Simulation summary

formula	system	theory	remark	result
gas-phase dissociative ionization e⁻ + SiH3CH2SiH2Me → SiH3CH2SiH2 + CH3⁺ + 2 e⁻	parent molecule: 1,3-disilabutane	CCSD(T)//ωB97X-D3(BJ)	not checked against measurements	thermodynamic energy threshold E_thr at 0 K 13.59 eV
germanium (space group Fd-3m) with a substitutional lead concentration of 1.4×10²¹ atoms/cm³ (3.12 at.%)	neutral dopants on a regular lattice, r2SCAN cell of the dopant-free crystal, SOC off, L valley used for the CBM	HSE06 on r2SCAN geometries	not checked against measurements	scattering potential of the dopant for conduction electrons (product of cell volume and r.m.s. matrix element, wave vector change 1.11 Å⁻¹, 0.03 eV from the band edge) 10 eV Å³